{"formula": "Cs2WO3(TeO3)", "sg": "Pnma", "xc": "HSE06", "calculated least direct gap [eV]": 4.73, "calculated band gap with spin-orbit coupling [eV]": 4.65, "density [g/cm³]": 5.41, "energy above competing phases [meV/atom]": 52}
{"formula": "monoclinic Sr(BrO3)2", "sg": "P2_1, No. 4", "xc": "HSE06", "calculated least direct gap [eV]": 5.32}
{"formula": "orthorhombic Ag2SiO3", "sg": "Cmc2_1, No. 36", "xc": "HSE06", "calculated least direct gap [eV]": 2.01}
{"formula": "tetragonal InSb3O6", "sg": "I-42m, No. 121", "xc": "HSE06", "calculated least direct gap [eV]": 3.31}